{"compound": "Mn₂K₃O₈", "space_group": "R3m", "method": "HSE06 hybrid DFT", "computed least direct gap [eV]": 0.94, "density [g/cm³]": 2.80, "energy above competing phases [meV/atom]": 129}